{"formula": "VTlSbCl6", "sg": "#149", "xc": "r²SCAN+U+rVV10", "V-projected spin moment magnitude from a calculation with spin-orbit coupling [μ_B]": 2.49}
{"formula": "SrMg3Pt2", "sg": "C2/m", "xc": "r2SCAN meta-GGA", "L* (CIELAB colour)": 85, "a*": -3, "CIELAB b*": 13, "C* (CIELAB color)": 13}
{"formula": "HfSc2CaO6", "sg": "#146", "xc": "r²SCAN+SOC", "r2SCAN E_g w/ SOC [eV]": 5.04}
{"formula": "PrSbO4", "sg": "#14", "xc": "r2SCAN meta-GGA", "O 2p electron count per atom (filled states)": 5.0, "occupied O 2p band center relative to the valence band maximum [eV]": -1.82}
{"formula": "BaV3O8", "sg": "P21/m", "xc": "HSE06 hybrid DFT", "size of the largest magnetic moment inside any vanadium atomic sphere [μ_B]": 0.70}
{"formula": "Sn3SrS4", "sg": "#6", "xc": "r²SCAN+rVV10", "strontium electric field gradient (V_zz) [×10²¹ V/m²]": -3.74, "asymmetry parameter of the electric field gradient at Sr": 0.91, "size of the Sr NMR quadrupolar coupling C_Q [MHz]": 27.6, "highest NQR transition frequency for Sr [MHz]": 4.27}
{"formula": "YTbSi2O7", "sg": "#5", "xc": "r2SCAN meta-GGA", "electron band mass [m_0]": 0.55}
{"formula": "Bi5Y6Te", "sg": "#12", "xc": "r²SCAN+rVV10", "PDOS(E_F) of yttrium 4d orbitals per eV per atom of Y": 0.33, "PDOS(E_F) of bismuth 6s orbitals per eV per atom of Bi": 0.001, "PDOS(E_F) of bismuth 6p orbitals per eV per atom of Bi": 0.060, "PDOS(E_F) of tellurium 5s orbitals per eV per atom of Te": 0.001, "PDOS(E_F) of tellurium 5p orbitals per eV per atom of Te": 0.039}